{"formula": "PdAuO2", "sg": "No. 194", "case": "Cu incorporated on the Au sublattice (CuAu), substitution level 1/8", "xc": "PET-OMat-S (machine-learned potential)", "substitution energy E_sub [eV]": -0.52}
{"formula": "Pb5Zn5Se8Te2", "sg": "P1", "case": "As substituting for Se (site 8 of 8), 1 in 16", "xc": "r2SCAN", "substitution energy E_sub [eV]": 1.81}
{"formula": "WZnAl2", "sg": "No. 119", "case": "Mo incorporated on the W sublattice (MoW), substitution level 1/9", "xc": "vdW-DF3-opt1", "substitution energy E_sub [eV]": -0.66}
{"formula": "Ti8C5", "sg": "R-3m", "case": "Ge substituting for C (site 3 of 3), 1 in 10", "xc": "HSE06", "substitution energy E_sub [eV]": 4.54}
{"formula": "Cd2GeAs4", "sg": "Pnma", "case": "In substituting for Ge, 1 in 4", "xc": "PBEsol", "substitution energy E_sub [eV]": 0.32}
{"formula": "ZrTiSe4", "sg": "P2/m", "case": "W substituting for Ti, 1 in 4", "xc": "optB86b-vdW", "remark": "doubtful: it includes the strain energy of another functional's geometry", "substitution energy E_sub [eV]": 2.99}
{"formula": "AgP3O8", "sg": "C2/m", "case": "Cu substituting for Ag, 1 in 4", "xc": "r2SCAN+D3(BJ)", "remark": "doubtful: it relaxed to a cell whose proportions differ from the given one's by over 8%", "substitution energy E_sub [eV]": 0.53}
{"formula": "L12 Ni3Fe", "sg": "No. 221", "case": "Hf incorporated on the Fe sublattice (HfFe), substitution level 1/8", "xc": "MACE-MPA-0 (machine-learned potential)", "substitution energy E_sub [eV]": -1.05}
{"formula": "BaMg6Sn2", "sg": "No. 123", "case": "Al incorporated on the Mg sublattice (AlMg) (14-fold site), substitution level 1/24", "xc": "MS1", "remark": "doubtful: it includes the strain energy of another functional's geometry", "substitution energy E_sub [eV]": 0.24}
{"formula": "AlB2-type scandium diboride", "sg": "No. 191", "case": "Ca incorporated on the Sc sublattice (CaSc), substitution level 1/8", "xc": "r2SCAN", "substitution energy E_sub [eV]": 2.75}
{"formula": "RuRhCo", "sg": "No. 156", "case": "Pd incorporated on the Rh sublattice (PdRh), substitution level 1/9", "xc": "PBEsol", "substitution energy E_sub [eV]": 0.22}
{"formula": "MgCN2 (magnesium carbodiimide)", "sg": "No. 62", "case": "S incorporated on the N sublattice (SN) (site 2 of 2), substitution level 1/16", "xc": "HSE06", "substitution energy E_sub [eV]": 3.23}
{"formula": "Ir2Ni8Zn", "sg": "No. 12", "case": "Ag incorporated on the Ir sublattice (AgIr), substitution level 1/6", "xc": "r2SCAN+rVV10", "remark": "doubtful: it includes the strain energy of another functional's geometry", "substitution energy E_sub [eV]": 0.27}
{"formula": "Ba3Y4O9", "sg": "No. 146", "case": "Eu incorporated on the Y sublattice (EuY) (site 2 of 4), substitution level 1/8", "xc": "MACE-MPA-0+D3(BJ) (machine-learned potential)", "substitution energy E_sub [eV]": 2.00}
{"formula": "tetragonal Pt3Al", "sg": "No. 127", "case": "Sn incorporated on the Al sublattice (SnAl), substitution level 1/8", "xc": "r2SCAN", "substitution energy E_sub [eV]": 1.65}
{"formula": "Mn2Fe2PtNi11", "sg": "P2/m", "case": "Co substituting for Fe, 1 in 4", "xc": "PBEsol", "substitution energy E_sub [eV]": 0.54}
{"formula": "ordered W0.25Mo0.75Se2", "sg": "No. 187", "case": "Sb incorporated on the W sublattice (SbW), substitution level 1/4", "xc": "r2SCAN+D3(BJ)", "substitution energy E_sub [eV]": 4.86}
{"formula": "Cs2PdBi2", "sg": "C2/c", "case": "Ba substituting for Cs (18-fold site), 1 in 12", "xc": "rev-vdW-DF2", "remark": "doubtful: it includes the strain energy of another functional's geometry", "substitution energy E_sub [eV]": -0.36}
{"formula": "Sr3Fe2GaO9", "sg": "No. 164", "case": "Ni incorporated on the Fe sublattice (NiFe), substitution level 1/6", "xc": "PBEsol", "substitution energy E_sub [eV]": 2.19}
{"formula": "MAX-phase Ta2GaC", "case": "Na incorporated on the Ta sublattice (NaTa), substitution level 1/16", "xc": "optB88-vdW", "remark": "doubtful: it includes the strain energy of another functional's geometry", "substitution energy E_sub [eV]": 2.20}
{"formula": "orthorhombic zinc silicon nitride", "case": "Mn incorporated on the Si sublattice (MnSi), substitution level 1/8", "xc": "PBEsol", "substitution energy E_sub [eV]": 4.03}
{"formula": "ScMn3Ni8", "sg": "No. 156", "case": "Mo incorporated on the Mn sublattice (MoMn) (next to 3 Mn, 12 Ni and 1 Sc), substitution level 1/9", "xc": "MACE-MPA-0 (machine-learned potential)", "substitution energy E_sub [eV]": 0.37}
{"formula": "YPdAl5", "sg": "No. 123", "case": "In incorporated on the Pd sublattice (InPd), substitution level 1/4", "xc": "PET-OMAD-S (machine-learned potential)", "substitution energy E_sub [eV]": 3.91}
{"formula": "Hf2ZrTiSe8", "case": "Cl incorporated on the Se sublattice (ClSe) (site 2 of 4) in a sheet, substitution level 1/16", "xc": "LDA", "remark": "doubtful: it includes the strain energy of another functional's geometry", "substitution energy E_sub [eV]": -1.14}
{"formula": "LaRuSi2", "sg": "No. 11", "case": "Au incorporated on the Ru sublattice (AuRu), substitution level 1/8", "xc": "MACE-MPA-0 (machine-learned potential)", "substitution energy E_sub [eV]": 1.10}
{"formula": "Ag3Cu2", "sg": "No. 139", "case": "Au incorporated on the Cu sublattice (AuCu), substitution level 1/10", "xc": "PBEsol", "substitution energy E_sub [eV]": -0.27}
{"formula": "Fe3O4 (triiron tetraoxide)", "sg": "No. 141", "case": "Os incorporated on the Fe sublattice (OsFe) (6-fold site), substitution level 1/12", "xc": "PBEsol", "remark": "doubtful", "substitution energy E_sub [eV]": 4.13}
{"formula": "PtAuAgZn", "sg": "No. 99", "case": "Fe incorporated on the Pt sublattice (FePt), substitution level 1/8", "xc": "r2SCAN+rVV10", "substitution energy E_sub [eV]": 1.15}
{"formula": "Nb3Ir", "sg": "No. 223", "case": "As incorporated on the Ir sublattice (AsIr), substitution level 1/8", "xc": "HSE06", "substitution energy E_sub [eV]": 0.76}
{"formula": "ZrPt5As", "sg": "No. 123", "case": "Ga incorporated on the As sublattice (GaAs), substitution level 1/4", "xc": "r2SCAN+D3(BJ)", "substitution energy E_sub [eV]": -1.41}
{"formula": "Ca2IrRhGe4", "sg": "No. 38", "case": "Zn incorporated on the Ge sublattice (ZnGe) (next to 1 Ge, 2 Ir and 1 Rh), substitution level 1/16", "xc": "SevenNet-l3i5 (machine-learned potential)", "substitution energy E_sub [eV]": 0.31}
{"formula": "HfZrTiS6", "sg": "No. 156", "case": "N incorporated on the S sublattice (NS) (site 1 of 6), substitution level 1/24", "xc": "PET-OMat-S+D3(BJ) (machine-learned potential)", "substitution energy E_sub [eV]": 1.50}